{"compound": "lanthanum yttrium oxide (LaYO3)", "space_group": "P3m1", "method": "revPBE", "mean atomic volume [Å^3/atom]": 15.5}
{"compound": "Bi2VMn", "space_group": "P-3m1", "method": "DFT (PBE)", "mean atomic volume [Å^3/atom]": 23.0}
{"compound": "VTa3O10", "space_group": "Pm", "system": "under an applied pressure of 6 GPa", "method": "PET-OMAD-S (machine-learned potential)", "mean atomic volume [Å^3/atom]": 12.5}
{"compound": "NiCrSe2", "space_group": "P-3m1", "system": "uniaxial strain ∥ [1-100]: +1.6%, transverse dimensions constant", "method": "DFT (PBEsol)", "magnetic moment [μB/atom]": 0.57}
{"compound": "Sr2SnTiO6", "space_group": "P4/mmm", "method": "DFT (PBE)", "calculated band gap Eg [eV]": 2.97}
{"compound": "silica (SiO2)", "space_group": "P6_322", "system": "(10-10) biaxial strain, ε∥ = +2.4%, ε⊥ = 0", "method": "non-SCC DFTB (tight binding)", "ΔE vs. the undeformed cell [meV per atom]": 10.05, "average in-plane normal stress (+ tensile, − compressive) [GPa]": 4.449}
{"compound": "Zn2MnLa", "space_group": "P4/mmm", "system": "-0.75% biaxial strain parallel to (001)", "method": "r2SCAN meta-GGA", "density of states within about 0.2 eV of the Fermi energy [states/eV per atom]": 0.662, "average vF [10⁵ m/s]": 4.423, "spin polarization near EF [%]": -2.29, "largest local spin magnetic moment μ_spin [Bohr magnetons]": 3.773}
{"compound": "NbSnSe2Te2", "space_group": "P2/m", "method": "DFT (PBE)", "density [g/cc]": 5.919, "avg. NN distance rNN [angstrom]": 2.701, "unit-cell parameter b [angstrom]": 3.720, "length of lattice vector c [angstrom]": 7.145, "conventional-cell β [°]": 90.78, "avg. NN distance at the Sn site (6 neighbors) [angstrom]": 2.879}